Within PBEsol, ordered Cd0.5Hg0.5S0.25Te0.75 in Pm ((100) plane strained biaxially by +1.2%) is found to have a lattice parameter a of 6.208 Å, a b of 4.549 Å, a cell parameter along the c axis of 9.128 Å, a mass density of 6.705 g/cm^3, an average nearest-neighbor distance of 2.685 Å and a shortest bond length from Hg to its first coordination sphere of 2.573 Å.
Within PBE+D3(BJ), YTaIBr7 in P1 is found to have a mass density of 4.719 g/cm^3, an average nearest-neighbor distance of 2.577 Å, a lattice parameter a of 6.681 Å, a b of 6.756 Å, a cell parameter along the c axis of 7.789 Å and a mean first-shell distance at the I site of 2.735 Å.
Within PBE, Na2HCl in P4/mbm is found to have a calculated band gap E_g of 2.8 eV.
Within MACE-MPA-0 (machine-learned potential), ScSbSTe2 in Pm is found to have a formation energy per atom of -0.8 eV atom⁻¹.
Within GFN1-xTB (tight binding), Ge7C in P-43m is found to have an incompressibility of 84 GPa.
A freestanding sheet of TiSnF8 (-2% equibiaxial in-plane strain) was studied in HSEsol, where its ionization potential (IP) equals 12.5 eV.
Within PBE, rutile vanadium(IV) oxide ((001) plane strained biaxially by +1.2%) is found to have a magnetic moment of 0.3 μ_B/atom.
Within PBE, GeSi2O6 in C2 (-2% uniaxial strain parallel to [100]) is found to have an effective mass of electrons of 0.54 m_e.